First-principles data

## VRh<sub>3</sub> (space group Pm-3m), (311) surface plane, film thickness 6.8 Å
HSE06 results
work function: 4.4 eV

## L12 CrPt<sub>3</sub> (space group Pm-3m), (311) surface plane, film thickness 7.0 Å
PBEsol results
work function: 5.2 eV

## Sc<sub>2</sub>Cu<sub>2</sub>In (space group P4/mbm), (100) surface plane, film thickness 10.7 Å
SCAN+rVV10 results
work function: 3.6 eV

## ScVSb, (001)-oriented film, thickness: approx. 13 Å, indexing: ordered cell, substitution: Y for outermost Sc
PBEsol results
work function: 3.5 eV

## LaNi<sub>2</sub>BiSb (space group P4/nmm), (100) surface plane, film thickness 4.5 Å
PBEsol results
work function: 4.0 eV

## TaRuSi (space group Pnma), (010) surface, 7.7 Å film
HSE06 results
work function: 4.7 eV

## TiAg, (101) film, about 14 Å thick
HSE06 results
work function: 4.1 eV

## NiCuAl3 (space group R3m), (11-20) surface, 6.9 Å film
LDA results
work function: 4.5 eV